Computed values

With DD-PBE0 on HSE06 geometries, we obtain for a vacancy of C next to a vacancy of C in 3C-SiC [F-43m] (3C polytype, charge +1, spin 1/2, about Cs symmetry, nucleus: C with 4 Si at 1.87 to 1.90 Å, 1.87 Å from the atom with the most spin, mean of 2 alike, the lower in isotropic coupling's size of 2 such) a ¹³C isotropic hyperfine parameter a<sub>iso</sub> of 11.3 MHz, a dipolar part of the ¹³C hyperfine interaction, (A∥ − A<sub>iso</sub>)/2 of 2.08 MHz and a Voronoi spin population of the atom of 0.020 electrons.